Simulation summary

At the HSE06 level, Li1 Na1 Se1 (space group No. 129) shows a calculated minimum direct energy gap of 3.414 eV.
According to LDA, Br3 I1 (space group No. 2) (under 3 GPa pressure) has a calculated minimum direct energy gap of 0.543 eV.